Calculated properties

* clean amorphous InGaZnO4 after addition of HCl at 6.0 nm⁻², recoil ejection of H2O from the surface, one run with H2O recoiling as a unit at an initial 2.936 eV along the outward normal, bound to the surface by 1 O–Ga bond, its O starting 1.87 Å below the uppermost atom, 1.16 nm² supercell at 0 K: r²SCAN molecular dynamics (remark: may be off, as the trajectory didn't conserve energy well; a learned potential made the glass) attractive force drawing H2O back to the surface after 140.8 fs -0.09 eV/Å, attractive force drawing H2O back to the surface after 169.3 fs 0.01 eV/Å, attractive force drawing H2O back to the surface after 197.8 fs -0.02 eV/Å